Computed values

[DFT-r2SCAN] (021) Zn2PtTa4 surface (space group Cmmm): surface energy γ = 2.41 J m-2
[DFT-r2SCAN] (110) TiLi4O4 surface (space group Cmcm): surface energy γ = 0.57 J m-2
[DFT-r2SCAN] (01-3) Ti5N4 surface (space group P-1): surface energy γ = 1.70 J m-2
[DFT-PBEsol] (012) AcLa2S4 surface (space group Cmcm): surface energy γ = 0.65 J m-2
[r²SCAN+U+rVV10] (0001) Cu3CsO2 surface (space group R-3m): surface energy γ = 0.24 J m-2
[DFT-r2SCAN] (100) TaGaBaRaO6 surface (space group F-43m): surface energy γ = 1.18 J m-2
[DFT-r2SCAN] (210) PtMgTe surface (space group F-43m): surface energy γ = 0.72 J m-2
[DFT-r2SCAN] AlCrO3 (space group P63/mmc), (10-11) surface: surface energy γ = 2.17 J m-2
[DFT-r2SCAN] (102) GaMn surface (space group Pnma): surface energy γ = 1.16 J m-2
[DFT-r2SCAN] (010) ZrPbO4 surface (space group P2/c): surface energy γ = 1.00 J m-2
[DFT-r2SCAN] (101) Rh2NiScB surface (space group P4/mmm), no spin: surface energy γ = 2.30 J m-2
[DFT-r2SCAN] (210) NiScP surface (space group Pnma), no spin: surface energy γ = 1.40 J m-2